DFT results

the reaction NH3* → NH2* + H* on Ir(211)
functional: rev-vdW-DF2
remark: this method missed its lab check
activation energy from the adsorbed reactant: 0.92 eV
apparent activation barrier, referenced to the gas-phase reactant: -0.54 eV

fragmentation C₂H₅(a) → CH₃(a) + CH₂(a) on (210)-oriented TiSi with silicon termination (axis convention b < c < a)
functional: RPBE//rev-vdW-DF2
activation energy from the adsorbed reactant: 1.65 eV

RhCl(PF₃)₂* → RhCl(PF₃)* + PF₃* on Rh(111) precovered with 6.4 Cl atoms/nm², supercell area of 1.57 nm²
functional: rev-vdW-DF2
remark: this method missed its lab check on clean surfaces' barriers; the saddle has no imaginary mode on a rigid slab; the saddle is mainly another motion than the bond's breaking
activation energy from the adsorbed reactant: 1.29 eV
transition-state energy relative to that on the clean surface, both referenced to the gas phase: 2.57 eV

dissociation of adsorbed N₂H₄ into 2 adsorbed NH₂ on Ru(0001) at an acac precoverage of 1.9 nm⁻², 1.59 nm² cell, acac: acetylacetonate
functional: RPBE//rev-vdW-DF2
activation energy from the adsorbed reactant: 0.62 eV
reverse reaction barrier with respect to separately adsorbed products: 1.19 eV

AlH₂(acac)* → AlH₂* + acac* on NiAl(110) (Al/Ni termination), acac: acetylacetonate
functional: r2SCAN+rVV10//rev-vdW-DF2
remark: the same calculation in rev-vdW-DF2 missed its lab check
activation energy from the adsorbed reactant: 1.69 eV
apparent activation barrier, referenced to the gas-phase reactant: -0.70 eV

elementary step Ir(CO)* → Ir* + CO* on the Al/Ir-terminated IrAl(110) slab
functional: r2SCAN+rVV10//rev-vdW-DF2
remark: the same calculation in rev-vdW-DF2 missed its lab check
activation energy from the adsorbed reactant: 0.62 eV

the reaction CCN* → CN* + C* on Al/Sc-terminated Al3Sc(111)
functional: optB88-vdW//rev-vdW-DF2
remark: the same calculation in rev-vdW-DF2 missed its lab check
activation energy from the adsorbed reactant: 1.46 eV

elementary step *SiIN(C(CH₃)(NCH(CH₃)₂))(CH(CH₃)₂) → *SiI + *iPr-amd on the Si termination of CoSi₂(111), iPr-amd: N,N'-diisopropylacetamidinate
functional: rev-vdW-DF2
remark: this method missed its lab check
activation energy from the adsorbed reactant: 1.24 eV

reaction Mo((CH3)3CN)2(N(CH3)2)(NH)* → Mo((CH3)3CN)2(NH)* + N(CH3)2* on Mo/N-terminated β-Mo2N(001)
functional: RPBE//rev-vdW-DF2
remark: the program warned about an electronic state
activation energy from the adsorbed reactant: 0.73 eV

reaction SiICH₂CHCH₂(a) → SiCH₂CHCH₂(a) + I(a) on δ-Ni₂Si(100), Ni termination, b < a < c axis convention
functional: r2SCAN+rVV10//rev-vdW-DF2
remark: the same calculation in rev-vdW-DF2 missed its lab check
activation energy from the adsorbed reactant: 0.09 eV

elementary step CpAl(CH₃CH(CH₂)CH₃)2* → CpAl(CH₃CH(CH₂)CH₃)* + CH₃CH(CH₂)CH₃* over RhAl(110) with mixed Al/Rh termination
functional: r2SCAN+rVV10//rev-vdW-DF2
remark: the same calculation in rev-vdW-DF2 missed its lab check
activation energy from the adsorbed reactant: 0.34 eV
apparent activation barrier, referenced to the gas-phase reactant: -2.61 eV

decomposition CH₃CH₂C* → CH₃CHC* + H* over Si-terminated IrSi(011), indexed with b < a < c
functional: optB88-vdW//rev-vdW-DF2
remark: the same calculation in rev-vdW-DF2 missed its lab check
activation energy from the adsorbed reactant: 1.11 eV

reaction Ti(N(CH3)2)2(Cp)* → Ti(N(CH3)2)2* + (Cp)* on Si-terminated C49-TiSi2(021) (axes a < c < b)
functional: rev-vdW-DF2
remark: this method missed its lab check; only an estimate, as no saddle converged
activation energy from the adsorbed reactant: 1.32 eV

decomposition CH₃CCHCH* → CH₂CCHCH* + H* over Si-terminated PtSi(011), indexed with b < a < c
functional: optB88-vdW//rev-vdW-DF2
remark: the same calculation in rev-vdW-DF2 missed its lab check
activation energy from the adsorbed reactant: 1.12 eV

reaction AlH2(N(CH3)2)* → AlH(N(CH3)2)* + H* on Al-terminated θ-CuAl2(001)
functional: RPBE//rev-vdW-DF2
activation energy from the adsorbed reactant: 0.78 eV
apparent activation barrier, referenced to the gas-phase reactant: -0.64 eV

CNH(ads) → CN(ads) + H(ads) on Si-terminated tetragonal WSi₂(112)
functional: optB88-vdW//rev-vdW-DF2
remark: the same calculation in rev-vdW-DF2 missed its lab check; the surface itself rearranges
activation energy from the adsorbed reactant: 1.06 eV

H atom transfer from adsorbed SiH₂ to the Si-terminated NbSi₂(101̄2) surface, leaving SiH*
functional: r2SCAN+rVV10//rev-vdW-DF2
remark: the same calculation in rev-vdW-DF2 missed its lab check
activation energy from the adsorbed reactant: 0.01 eV

CH₂C* → CHC* + H* on N/Ti-terminated TiN(100)
functional: optB88-vdW//rev-vdW-DF2
remark: the same calculation in rev-vdW-DF2 missed its lab check
activation energy from the adsorbed reactant: 1.43 eV

the reaction MoH2(cyclo[CCHCHCHCH])(Cp)* → MoH2(Cp)* + cyclo[CCHCHCHCH]* on Mo(111)
functional: optB88-vdW//rev-vdW-DF2
remark: the same calculation in rev-vdW-DF2 missed its lab check
activation energy from the adsorbed reactant: 0.47 eV

splitting of CH₃N(CH)CH₃* into N(CH₃)₂* and CH* on the Al₃Ti(110) surface with aluminum as the outermost layer
functional: RPBE//rev-vdW-DF2
activation energy from the adsorbed reactant: 0.56 eV

reaction CNH* → NH* + C* on Si-terminated ZrSi2(021) (axes c < a < b)
functional: RPBE//rev-vdW-DF2
activation energy from the adsorbed reactant: 0.84 eV

the reaction Al(CH3)F* → Al(CH3)* + F* on W(110)
functional: optB88-vdW//rev-vdW-DF2
remark: the same calculation in rev-vdW-DF2 missed its lab check
activation energy from the adsorbed reactant: 0.46 eV

H atom transfer from adsorbed CHNH₂ to the Si-terminated NiSi₂(111) surface, leaving CNH₂*
functional: optB88-vdW//rev-vdW-DF2
remark: the same calculation in rev-vdW-DF2 missed its lab check
activation energy from the adsorbed reactant: 1.50 eV

reaction CoCp(CO)2* → Co(cyclo[CCHCHCHCH])(CO)2* + H* on Co/Si-terminated CoSi(100)
functional: r2SCAN+rVV10//rev-vdW-DF2
remark: the same calculation in rev-vdW-DF2 missed its lab check; the slab's lower magnetic state isn't used
activation energy from the adsorbed reactant: 0.07 eV
apparent activation barrier, referenced to the gas-phase reactant: -2.43 eV